First-principles data

RhGaSe₃, neutral missing Se atom (next to 1 Ga and 3 Rh) in a sheet, 20-atom supercell, elemental reference states by DFT (LDA) (remark: doubtful: it includes the strain energy of another functional's geometry) -> ΔEf 2.53 eV